At the transition-state theory on rev-vdW-DF2//r2SCAN+rVV10 level, the reaction O-H* + Ru(tmm)(CO)3 → O-Ru(CO)3(tmm·H)* (Ru(tmm)(CO)3 = tricarbonyl(trimethylenemethane)ruthenium) at a full inhibitor layer of 1,2,4-triazole (bound by triazole + OH* → C2H2N3* + H2O; 3.4 per nm²) on amorphous SiO2 with 4.1 OH/nm² (A = 1.45 nm², P = 10 Pa) (remark: not checked against measurements; an unconfirmed saddle; one patch of a glass that a learned potential made; the slab has a lower form; with estimated vibrations) shows a log10 of the surface reaction rate constant relative to the adsorbed state, k in s⁻¹, T = 250 °C of -7.5.